Computed values

r2SCAN ΔSCF on r2SCAN+rVV10 geometries gives a C atom (bonded to 3 H and N; one of 3 alike) of intact adsorbed NMe3 on a-SiO₂ (4.1 F/nm²) (coverage 0.69 × 10¹⁴ cm⁻²) (remark: its lab check passed, but had no case like this; one small patch, and a learned potential made the glass; the surface is metastable, as it has a lower form) a C 1s BE (vs. E_vac of the adsorbate-free surface, one-point calibration to experiment) of 292.30 eV.